DFT results

- hydroxylated (101) face of α-cristobalite SiO2 with 4.9 OH nm⁻² present as single silanols, band of the O-H stretch of weakly hydrogen-bonded OH bonded to Si (one mode per cell) at the reacting site before the step O-MoCl4* + SiH4 → O-MoHCl3* + SiH3Cl (earlier: MoCl5 binds at O-H and loses Cl as HCl), in-plane cell area of 1.6 nm²: GGA-PBEsol (remark: not checked against measurements) out-of-plane IR intensity per cell 210 km/mol